First-principles data

With RPBE, we obtain for C (Fd-3m) (in uniaxial strain normal to (110), lateral lattice held) (remark: not checked against measurements; in r2SCAN an instability sets in before the peak) a uniaxial-strain ideal strength σ_ideal at the first Cauchy stress maximum of 108.9 GPa and an engineering strain at the peak of the tensile stress–strain curve of 24 %. With GGA-PBEsol, we obtain for RuAl (Pm-3m) (strained along the (100) plane normal, no lateral cell relaxation) (remark: not checked against measurements; the structure may change to another form before the highest stress; the functionals may not fail in the same way; in r2SCAN an instability sets in before the peak) a uniaxial-strain ideal strength σ_ideal at the first Cauchy stress maximum of 39.9 GPa and an engineering strain at the peak of the tensile stress–strain curve of 54 %. With GGA-PBEsol, we obtain for GaN (P63mc) (wurtzite, uniaxial strain perpendicular to the (0001) plane, in-plane lattice parameters fixed) (remark: not checked against measurements) a uniaxial-strain ideal strength σ_ideal at the first Cauchy stress maximum of 32.3 GPa and an engineering strain at the peak of the tensile stress–strain curve of 13.3 %. Calculations on SiO2 (P3121) (α-quartz type, uniaxial deformation normal to (11-20), no lateral cell relaxation) with GGA-PBEsol (remark: not checked against measurements; the crystal gives way abruptly) yield a uniaxial-strain ideal strength σ_ideal at the first Cauchy stress maximum of 40.6 GPa and an engineering strain at the peak of the tensile stress–strain curve of 30.8 %. With r²SCAN, we obtain for SiC (P63mc) (4H polytype, uniaxial strain perpendicular to (11-20), fixed lateral lattice parameters) (remark: not checked against measurements) a uniaxial-strain ideal strength σ_ideal at the first Cauchy stress maximum of 59.0 GPa, an engineering strain at the peak of the tensile stress–strain curve of 27 % and an ideal strength σ_max normalised to the longitudinal elastic modulus of 0.112. With GGA-PBEsol, we obtain for MoSi2 (I4/mmm) (C11b structure, uniaxial strain perpendicular to (100), in-plane lattice parameters fixed) (remark: not checked against measurements; in r2SCAN an instability sets in before the peak) a uniaxial-strain ideal strength σ_ideal at the first Cauchy stress maximum of 43.0 GPa and an engineering strain at the peak of the tensile stress–strain curve of 21 %. With RPBE, we obtain for Ir (Fm-3m) (strained along the (110) plane normal, no lateral cell relaxation) (remark: not checked against measurements; in r2SCAN an instability sets in before the peak) a uniaxial-strain ideal strength σ_ideal at the first Cauchy stress maximum of 40.4 GPa and an engineering strain at the peak of the tensile stress–strain curve of 15 %. Calculations on TaN (P-6m2) (WC-type structure, in uniaxial strain normal to (10-10), lateral lattice held) with RPBE (remark: not checked against measurements) yield a uniaxial-strain ideal strength σ_ideal at the first Cauchy stress maximum of 56.7 GPa and an engineering strain at the peak of the tensile stress–strain curve of 18 %. Calculations on Ta (Im-3m) (strained along the (111) plane normal, no lateral cell relaxation) with GGA-PBEsol (remark: not checked against measurements; in r2SCAN an instability sets in before the peak) yield a uniaxial-strain ideal strength σ_ideal at the first Cauchy stress maximum of 37.5 GPa and an engineering strain at the peak of the tensile stress–strain curve of 42 %. With r²SCAN, we obtain for Ru (P63/mmc) (strained along the (11-20) plane normal, no lateral cell relaxation) (remark: not checked against measurements; in r2SCAN an instability sets in before the peak) a uniaxial-strain ideal strength σ_ideal at the first Cauchy stress maximum of 45.0 GPa, an engineering strain at the peak of the tensile stress–strain curve of 18 % and an ideal strength σ_max normalised to the longitudinal elastic modulus of 0.075. Calculations on LiTaO3 (R3c) (LiNbO3 prototype, uniaxial deformation normal to the (10-10) plane, zero transverse strain) with RPBE (remark: not checked against measurements) yield a uniaxial-strain ideal strength σ_ideal at the first Cauchy stress maximum of 6.82 GPa and an engineering strain at the peak of the tensile stress–strain curve of 6.0 %. Calculations on AlN (P63mc) (wurtzite, uniaxial strain perpendicular to the (11-20) plane, in-plane lattice parameters fixed) with HSE06 on r2SCAN geometries (remark: not checked against measurements; in r2SCAN an instability sets in before the peak) yield a σ_ideal (uniaxial strain, est. at r2SCAN ε_peak) of 51.9 GPa.